Computed values

GGA-PBEsol gives AgCu₂La₈ [C2/m, #12] a ΔH_f of -0.07 eV/atom.
optB86b-vdW predicts that In₅Ti₂ [P4/mbm, #127] has an average DOS within approximately ±0.4 eV of the Fermi level of 0.691 states/eV per atom.